First-principles data

* monoclinic Al₂Au₂Se₃Te (C2): r²SCANh+SOC computed bandgap energy 1.92 eV
* MgCd3S4 (P-43m): DD-PBE0 computed bandgap energy 2.97 eV
* tetragonal PbSSeSr (P4/mmm): hybrid DFT (HSE06) computed bandgap energy 1.41 eV
* rhombohedral Al₂InN₄Sc (R3̄m), at 7.5 gigapascals: DD-RSH-CAM computed bandgap energy 3.09 eV
* Nb2WCN2 (Amm2): optB88-vdW computed bandgap energy 0.00 eV
* trigonal Ce₂N₂Se (P3̄m1): DD-r²SCANH computed bandgap energy 1.74 eV
* cubic HfPtZn₂ (F4̄3m): DFT (LDA) computed bandgap energy 0.00 eV
* rhombohedral InS₂Sc (R3̄m): WC computed bandgap energy 0.35 eV